Calculated properties

crystal	symmetry	theory	net spin moment [μ_B/atom]
TlCeBr4	C2/c	r²SCAN+U	0.2
MgMnScS4	C2/c	r2SCAN	0.0
Mg3Ga2Cr12Se24	I-4m2, no. 119	r2SCAN	0.9
Y2MnSi	Amm2, no. 38	r2SCAN	0.8
RbCoRu2O8	C2/m	r²SCAN+U	0.0
TlZnMoF6	Imma, no. 74	r²SCAN+U	0.0
Sc6Fe2Ga	Immm	r2SCAN	0.2
CaEu2UN4	I4/mmm, no. 139	r2SCAN	1.8
HfFe4B	P6/mmm, no. 191	r2SCAN	1.3
RbTl2MnBr6	P1, no. 1	r²SCAN+U+rVV10	0.4
MgMnS2	R3m, no. 160	r2SCAN	0.0
MgV6O14(OH)2·2H2O	P1, no. 1	r²SCAN+U	0.0
Na2Cr2SiSe6	C2/m, no. 12	r2SCAN	0.0
AgRhF6	Fm-3m, no. 225	r2SCAN	0.2
Hf2TiTe4	C2/m, no. 12	r²SCAN+rVV10	0.0
EuCrOsO6	P-31c, no. 163	r2SCAN	1.2
Ca8Cr3N8	C2/m	r2SCAN	0.0
AgMgVCl6	P-31c	r²SCAN+U	0.0
Ba4Ir2Ga3	C2/m, no. 12	r2SCAN	0.1
KCaPuF6	P-31c, no. 163	r²SCAN+U	0.6
Mn2TiSnO6	R3, no. 146	r²SCAN+U	0.0
Sc6Mg2Al	P-3m1, no. 164	r2SCAN	0.0
Ba3MgSn2O9	P-3m1, no. 164	r2SCAN	0.1
MnFeAlB2	Amm2, no. 38	r2SCAN	0.0